Q: What does DFT-r2SCAN give for La2NiSi [P21/m, No. 11]?
A: The bulk modulus K is 66 GPa.